Simulation summary

Q: What does SCAN+rVV10 give for a rock-salt BaPo(1 1 0) slab (7.5-Å-thick slab) (remark: doubtful: it includes the strain energy of another functional's geometry)?
A: The specific surface energy is 0.64 J/m².